Computed values

Calculations on a (101) film of IrAuSn₄ (about 11 Å thick ({111} on the underlying cubic axes), with Pb for the outermost Sn) with DFT-r2SCAN yield a work function of 3.80 eV.
Calculations on the Mg₂PdAu₆ (0 1 0) surface (space group C2/m) (7.9 Å film) with vdW-DF3-opt1 yield a work function of 4.69 eV.